Simulation summary

When Ti2Si3C5 (P3m1) (+1.6% uniaxial strain along [1-100]) is calculated with DFT-PBE, the mean transverse strain ε_trans is -0.341 %.